Calculated properties

Task: estimate the r2SCAN+rVV10 result for the band of the O-H stretch of hydrogen-bonded OH bonded to Si (mixed with the antisymmetric C-H stretch of CH3 bonded to N; C-H stretch of CH3 bonded to N; the lower in wavenumber of 2 such; one mode per cell) at the reacting site before the step O-Mo(NMe2)3* → O-MoH(NMe2)2* + MeN=CH2 (earlier: Mo(NMe2)4 binds at O-H and loses NMe2 as HNMe2) on α-cristobalite SiO2(101) with 4.9 single silanols per nm² (1.6 nm² cell) (remark: such values missed their lab check in r2SCAN+rVV10; rough for a hydrogen-bonded group).
Answer: anharmonic wavenumber (Morse estimate) 2764 cm-1